- KRhSe2 (space group R-3m): PET-OMAD-S (machine-learned potential) lowest ω_opt(Γ) (< 0 if imaginary) 100.7 cm-1
- RuRh4Al5 (space group P4/mmm): PBEsol lowest ω_opt(Γ) (< 0 if imaginary) 80.70 cm-1
- SnGe2 (space group Imm2): r2SCAN lowest ω_opt(Γ) (< 0 if imaginary) 59.77 cm-1
- Pt3S4Se2 (space group P3m1): rVV10 lowest ω_opt(Γ) (< 0 if imaginary) 29.16 cm-1
- Zr3S2Se4 (space group P-3m1), -1% equibiaxial strain in (0001): rVV10+SOC lowest ω_opt(Γ) (< 0 if imaginary) 21.71 cm-1
- MgZn4Se3Te2 (space group R3m), +2% biaxial strain in the (0001) plane: PBEsol lowest ω_opt(Γ) (< 0 if imaginary) 26.89 cm-1
- Sr2ZnO3 (space group Immm): LDA lowest ω_opt(Γ) (< 0 if imaginary) -50.30 cm-1
- BaSrCd2O2S2 (space group P3m1): PBEsol lowest ω_opt(Γ) (< 0 if imaginary) 49.39 cm-1, average high-frequency dielectric constant 5.094, n_avg (long-wavelength limit, mean over directions) 2.257, birefringence Δn (n_e − n_o) -0.178
- CuHg2InTeS3 (space group P1): MACE-MPA-0 (machine-learned potential) lowest ω_opt(Γ) (< 0 if imaginary) 27.38 cm-1
- delta-tungsten carbide: PBEsol lowest ω_opt(Γ) (< 0 if imaginary) 590.2 cm-1
- Au4ZnGe2 (space group P4/mmm): PBEsol lowest ω_opt(Γ) (< 0 if imaginary) 17.66 cm-1
- MgAg2SnTe4 (space group P-42m): r2SCAN lowest ω_opt(Γ) (< 0 if imaginary) 20.21 cm-1
- Zr2AgCd (space group P4/mmm): r2SCAN lowest ω_opt(Γ) (< 0 if imaginary) 90.93 cm-1
- wurtzite zinc(II) oxide (space group P63mc), uniaxial [1-100] strain of +1%: optB88-vdW lowest ω_opt(Γ) (< 0 if imaginary) 93.90 cm-1
- Ca2LaTaO6 (space group C2/m): r2SCAN lowest ω_opt(Γ) (< 0 if imaginary) -37.26 cm-1, average high-frequency dielectric constant 4.116, n_avg (long-wavelength limit, mean over directions) 2.029
- WP4 (space group C2/c): PBEsol lowest ω_opt(Γ) (< 0 if imaginary) 122.4 cm-1
- RbBa2TaO5 (space group Immm), +0.8% equibiaxial strain in (010): PBEsol lowest ω_opt(Γ) (< 0 if imaginary) 47.74 cm-1, average high-frequency dielectric constant 4.202, n_avg (long-wavelength limit, mean over directions) 2.050
- NaH2N (space group P-421m), -0.5% equibiaxial strain in (001): HSE06+D3 lowest ω_opt(Γ) (< 0 if imaginary) 138.2 cm-1
- CoPt3Al4 (space group R3), under 4.5 GPa: EAM (force field) lowest ω_opt(Γ) (< 0 if imaginary) 57.42 cm-1
- SnGe4 (space group R3m): GFN1-xTB (tight binding) lowest ω_opt(Γ) (< 0 if imaginary) 27.89 cm-1
- zinc-blende mercuric selenide, uniaxial [111] strain of -1%: PBEsol+D3(BJ) lowest ω_opt(Γ) (< 0 if imaginary) 137.0 cm-1
- NbRu5 (space group P-62m): PET-OMAD-S (machine-learned potential) lowest ω_opt(Γ) (< 0 if imaginary) 162.0 cm-1
- BaCa2MgO (space group P4/mmm): MACE-MPA-0 (machine-learned potential) lowest ω_opt(Γ) (< 0 if imaginary) 72.13 cm-1
- WTa5C6 (space group C222): r2SCAN lowest ω_opt(Γ) (< 0 if imaginary) 79.63 cm-1